HfMo2Si6 (C222); HSEsol (remark: doubtful: the average over energy may be far from the value at the Fermi level itself, and can even change the other way); near-Fermi-level density of states (DOS, window half-width ≈ 0.2 eV): 0.138 states/eV per atom
LaPdSn (P-6m2); HSE06; calculated bandgap energy: 0.00 eV
Au4Ag2ZnCd (I4/mmm); r2SCAN; a: 4.199 Å; lattice parameter c: 15.71 Å; D_calc: 14.17 g/cm³; ⟨dNN⟩: 2.854 Å; min. Zn–1NN distance: 2.834 Å; maximum distance from Zn to its first-shell neighbors: 2.969 Å
GaAl2PN2 (P3m1); PET-OMAD-S (machine-learned potential); lowest zone-center optical phonon frequency (negative if imaginary): 102.0 cm-1
RbK2ScCl6 (R-3); PBEsol; calculated bandgap energy: 4.23 eV
HfZr2CN2 (I4mm); PBEsol; lowest zone-center optical phonon frequency (negative if imaginary): 147.7 cm-1; ab-plane electron-phonon resistivity at 300 K: 10.87 μΩ·cm; ρph(300 K) along c: 18.73 μΩ·cm; electron-phonon coupling strength λ: 0.454; average distance an electron travels between collisions at 300 K: 8.925 nm
InGaSeTe (P3m1), -1% biaxial strain in the (0001) plane; r2SCAN+D3(BJ); calculated smallest direct gap: 0.670 eV
Sc3In3Al2N8 (P2/m); CAM-B3LYP; calculated bandgap energy: 6.08 eV
MgAg2SiSe4 (I-4), on the lattice of MgAg2SiS4; r2SCAN (remark: without LO-TO splitting); highest-frequency Γ mode without LO–TO splitting: 460 cm-1
Mg3Mn2FePt6 (Cmmm); PBEsol+DMFT (remark: not the ground state); long-time d-shell moment in the paramagnet (maximum over sites): 3.965 μB; largest instantaneous d-shell magnetic moment: 4.063 μB
BaAu2Sn2 (I4/mmm), same cell size and shape as BaAu2Ga2; r2SCAN; lowest zone-center optical phonon frequency (negative if imaginary): 47.72 cm-1
Pb4Se2STe (Pm); HSE06; calculated bandgap energy: 1.29 eV
Ca3AlO (Pm-3m); HSE03; lowest zone-center optical phonon frequency (negative if imaginary): 152.0 cm-1
HfTi2In3 (P-3m1); HSE06; near-Fermi-level density of states (DOS, window half-width ≈ 0.2 eV): 0.601 states/eV per atom
HgGe2ZnTe4 (C2/m); r2SCAN (remark: without LO-TO splitting); highest-frequency Γ mode without LO–TO splitting: 155 cm-1
CaTiTeO6 (P312); r2SCAN (remark: without LO-TO splitting); highest-frequency Γ mode without LO–TO splitting: 695 cm-1